First-principles data

Crystal	Space group	Functional	Result
rhombohedral Al<sub>12</sub>GaZn<sub>6</sub>	R-3	r²SCAN	mean Bader charge (Zn) -0.47 e; mean Bader charge (Ga) -0.84 e; mean Bader charge (Al) 0.30 e
Mg11Pd4In9	Cmmm	r²SCAN	mean Bader charge (Mg) 1.53 e; mean Bader charge (Pd) -1.83 e; mean Bader charge (In) -1.06 e
triclinic CaAsO<sub>3</sub>	P-1	r²SCAN	mean Bader charge (Ca) 1.65 e; mean Bader charge (As) 2.28 e; mean Bader charge (O) -1.31 e
Bi3O3(PO4)	C2/m	r²SCAN	mean Bader charge (Bi) 2.02 e; mean Bader charge (P) 3.85 e; mean Bader charge (O) -1.41 e
cubic Ga<sub>6</sub>Pd<sub>7</sub>Sc<sub>4</sub>	Im-3m	r²SCAN	mean Bader charge (Sc) 1.65 e; mean Bader charge (Pd) -0.96 e; mean Bader charge (Ga) 0.02 e
tetragonal Pb<sub>2</sub>AlZr<sub>5</sub>	I4/mcm	r²SCAN	mean Bader charge (Zr) 0.94 e; mean Bader charge (Al) -1.36 e; mean Bader charge (Pb) -1.66 e
tetragonal Zn<sub>2</sub>ScY<sub>3</sub>	P4/mmm	r²SCAN	mean Bader charge (Y) 1.17 e; mean Bader charge (Zn) -1.59 e
trigonal NiRbCsH<sub>6</sub>	P3m1	r²SCAN+rVV10	mean Bader charge (Cs) 0.80 e; mean Bader charge (Rb) 0.82 e; mean Bader charge (Ni) 0.42 e; mean Bader charge (H) -0.34 e
orthorhombic Cu<sub>4</sub>MnDyP<sub>3</sub>	Pnma	r²SCAN	mean Bader charge (Dy) 1.69 e; mean Bader charge (Mn) 1.00 e; mean Bader charge (Cu) 0.18 e; mean Bader charge (P) -1.14 e
2H-TaS2	P63/mmc	r²SCAN+rVV10	mean Bader charge (Ta) 1.86 e; mean Bader charge (S) -0.93 e
La5Ag4Au	P4/mmm	r²SCAN	mean Bader charge (La) 1.36 e; mean Bader charge (Ag) -1.30 e; mean Bader charge (Au) -1.59 e
triclinic C<sub>8</sub>H<sub>16</sub>Cl<sub>2</sub>O<sub>4</sub>Pu	P-1	r²SCAN+rVV10	mean Bader charge (Pu) 2.67 e; mean Bader charge (H) 0.04 e; mean Bader charge (C) 0.21 e; mean Bader charge (O) -0.94 e; mean Bader charge (Cl) -0.65 e